Simulation summary

1. Cd2Zn3S4Se (I-4m2): PBE0 (remark: without LO-TO splitting) highest-frequency Γ mode without LO–TO splitting 320 cm-1